Computed values

[PBEsol on HSE06 geometries] β-Si3N4 (space group P6_3/m), silicon–oxygen complex (Si_N–O_i), charge 0, spin 1/2, on the N site with 3 Si at a mean 1.74 Å, about C1 symmetry, nucleus: O with 2 Si at 1.63 to 1.65 Å, part of the defect, 2.8 Å from the atom with the most spin (remark: this charge is never the stable one): isotropic ¹⁷O hyperfine coupling a = -17.1 MHz, axial ¹⁷O hyperfine coupling b (A∥ = a + 2b) = -6.51 MHz, quadrupole coupling eQVzz/h of ¹⁷O = -5.09 MHz, net spin on the atom (in its Voronoi cell) = 0.046 electrons
[r2SCAN on HSE06 geometries] wurtzite ZnO, fluorine–vacancy complex (FO–VZn), charge +1, spin 1, about Cs symmetry, nucleus: O with 3 Zn at 1.90 Å, 3.43 Å from the atom with the most spin (remark: in a test radical the isotropic part was over 25% off the all-electron value): isotropic ¹⁷O hyperfine coupling a = -10.7 MHz, axial ¹⁷O hyperfine coupling b (A∥ = a + 2b) = -9.38 MHz
[r2SCAN on HSE06 geometries] sinoite (Si2N2O), nitrogen antisite on the oxygen site (NO), charge 0, spin 1/2, about Cs symmetry, nucleus: O with 2 Si at 1.62 Å, 5.19 Å from the atom with the most spin, mean of 2 alike (remark: in a test radical the isotropic part was over 25% off the all-electron value): isotropic ¹⁷O hyperfine coupling a = -3.21 MHz, axial ¹⁷O hyperfine coupling b (A∥ = a + 2b) = -0.55 MHz
[PBEsol on HSE06 geometries] α-quartz SiO2, carbon replacing oxygen (CO), charge -1, spin 1/2, about C1 symmetry, nucleus: O with 2 Si at 1.59 to 1.65 Å, 2.82 Å from the atom with the most spin: isotropic ¹⁷O hyperfine coupling a = -14.9 MHz, axial ¹⁷O hyperfine coupling b (A∥ = a + 2b) = -4.07 MHz, quadrupole coupling eQVzz/h of ¹⁷O = -4.75 MHz, net spin on the atom (in its Voronoi cell) = 0.028 electrons
[DD-PBE0 on HSE06 geometries] tetragonal rutile SnO2, nitrogen replacing oxygen (NO), charge 0, spin 1/2, about C2v symmetry, nucleus: O with 3 Sn at 2.06 to 2.07 Å, 2.93 Å from the atom with the most spin, mean of 4 alike, the lower in isotropic coupling's size of 2 such: isotropic ¹⁷O hyperfine coupling a = -0.17 MHz, axial ¹⁷O hyperfine coupling b (A∥ = a + 2b) = -1.56 MHz, quadrupole coupling eQVzz/h of ¹⁷O = 6.49 MHz, net spin on the atom (in its Voronoi cell) = 0.006 electrons
[DD-PBE0 on HSE06 geometries] baddeleyite-type HfO2, cobalt in an interstitial position (Co_i), charge 0, spin 1/2, about C1 symmetry, nucleus: O with 1 Co at 2.16 Å and 4 Hf at 2.18 to 2.29 Å, 2.16 Å from the atom with the most spin: isotropic ¹⁷O hyperfine coupling a = -36.3 MHz, axial ¹⁷O hyperfine coupling b (A∥ = a + 2b) = -6.71 MHz, quadrupole coupling eQVzz/h of ¹⁷O = -1.34 MHz, net spin on the atom (in its Voronoi cell) = 0.029 electrons
[r2SCAN on HSE06 geometries] baddeleyite (ZrO2), carbon–hydrogen complex (C_O–H_i), charge 0, spin 1/2, on the O site with 3 Zr at a mean 2.09 Å, about C1 symmetry, nucleus: O with 3 Zr at 2.06 to 2.16 Å, 2.9 Å from the atom with the most spin (remark: this charge is never the stable one; in a test radical the isotropic part was over 25% off the all-electron value): isotropic ¹⁷O hyperfine coupling a = -11.6 MHz, axial ¹⁷O hyperfine coupling b (A∥ = a + 2b) = -4.88 MHz
[PBEsol on HSE06 geometries] c-In2O3, nitrogen–silicon complex (NO–SiIn), charge +1, spin 1/2, on the In site with 6 O at a mean 2.19 Å, about C1 symmetry, nucleus: O with 4 In at 2.16 to 2.18 Å, 2.77 Å from the atom with the most spin (remark: this charge is never the stable one): isotropic ¹⁷O hyperfine coupling a = -6.47 MHz, axial ¹⁷O hyperfine coupling b (A∥ = a + 2b) = -6.36 MHz, quadrupole coupling eQVzz/h of ¹⁷O = 0.78 MHz, net spin on the atom (in its Voronoi cell) = 0.037 electrons
[HSE06] β-Ga2O3, nitrogen in an interstitial position (N_i), charge +1, spin 1, about Cs symmetry, nucleus: O with 3 Ga at 1.84 to 1.92 Å, 2.69 Å from the atom with the most spin, mean of 2 alike: isotropic ¹⁷O hyperfine coupling a = -9.55 MHz, axial ¹⁷O hyperfine coupling b (A∥ = a + 2b) = -2.31 MHz, quadrupole coupling eQVzz/h of ¹⁷O = 6.85 MHz, field-gradient asymmetry η = 0.08, net spin on the atom (in its Voronoi cell) = 0.029 electrons, net s spin on the atom (in its PAW sphere) = 0.002 electrons
[DD-PBE0 on HSE06 geometries] InGaZnO4 (space group P2/m), tin–zinc complex (SnIn–ZnGa), Ga and Zn ordered in rows, charge +1, spin 1/2, on the In site with 6 O at a mean 2.19 Å, about Cs symmetry, nucleus: O with 1 Zn at 2.00 Å and 3 In at 2.16 to 2.17 Å, 2.89 Å from the atom with the most spin, mean of 2 alike: isotropic ¹⁷O hyperfine coupling a = -3.01 MHz, axial ¹⁷O hyperfine coupling b (A∥ = a + 2b) = -4.92 MHz, net spin on the atom (in its Voronoi cell) = 0.025 electrons
[r2SCAN on HSE06 geometries] alpha-Al2O3 (space group R-3c), carbon–vacancy complex (CAl–VAl), charge +2, spin 2, about C1 symmetry, nucleus: O with 3 Al at 1.87 to 1.94 Å, 5.07 Å from the atom with the most spin, mean of 2 alike (remark: the ground state is unsure; in a test radical the isotropic part was over 25% off the all-electron value): isotropic ¹⁷O hyperfine coupling a = -21.7 MHz, axial ¹⁷O hyperfine coupling b (A∥ = a + 2b) = -27.0 MHz
[r2SCAN on HSE06 geometries] ZrSiO4 (space group I41/amd), vacancy of Zr, charge +1, spin 1/2, about C1 symmetry, nucleus: O with 1 Si at 1.63 Å and 2 Zr at 2.11 to 2.32 Å, 2.77 Å from the atom with the most spin (remark: the state is in doubt; in a test radical the isotropic part was over 25% off the all-electron value): isotropic ¹⁷O hyperfine coupling a = -7.34 MHz, axial ¹⁷O hyperfine coupling b (A∥ = a + 2b) = -6.66 MHz
[r2SCAN on HSE06 geometries] HfZrO4 (space group Pc), oxygen interstitial (O_i), polar orthorhombic phase, Hf and Zr in alternate (001) planes, charge -1, spin 1/2, about C1 symmetry, nucleus: O with 1 Zr at 2.05 Å and 2 Hf at 2.05 to 2.19 Å, 2.37 Å from the atom with the most spin (remark: this charge is never the stable one; in a test radical the isotropic part was over 25% off the all-electron value): isotropic ¹⁷O hyperfine coupling a = -5.30 MHz, axial ¹⁷O hyperfine coupling b (A∥ = a + 2b) = -3.81 MHz
[r2SCAN on HSE06 geometries] MgO (space group Fm-3m), magnesium divacancy (VMg–VMg), charge -2, spin 1, about D2h symmetry, nucleus: O with 4 Mg at 2.04 to 2.11 Å, with the most spin, mean of 2 alike (remark: in a test radical the isotropic part was over 25% off the all-electron value): isotropic ¹⁷O hyperfine coupling a = -42.7 MHz, axial ¹⁷O hyperfine coupling b (A∥ = a + 2b) = -54.9 MHz
[r2SCAN on HSE06 geometries] anatase (TiO2), iron replacing titanium (FeTi), charge -2, spin 2, about D2d symmetry, nucleus: O with 2 Ti at 1.83 to 1.91 Å and 1 Fe at 2.04 Å, 2.04 Å from the atom with the most spin, mean of 4 alike (remark: in a test radical the isotropic part was over 25% off the all-electron value): isotropic ¹⁷O hyperfine coupling a = -15.1 MHz, axial ¹⁷O hyperfine coupling b (A∥ = a + 2b) = -1.74 MHz
[PBEsol on HSE06 geometries] alpha-quartz GeO2 (space group P3121), interstitial H, charge 0, spin 1/2, about C1 symmetry, nucleus: O with 2 Ge at 1.73 to 1.78 Å, 1.78 Å from the atom with the most spin (remark: this charge is never the stable one): isotropic ¹⁷O hyperfine coupling a = -55.4 MHz, axial ¹⁷O hyperfine coupling b (A∥ = a + 2b) = -6.36 MHz, quadrupole coupling eQVzz/h of ¹⁷O = -7.28 MHz, net spin on the atom (in its Voronoi cell) = 0.043 electrons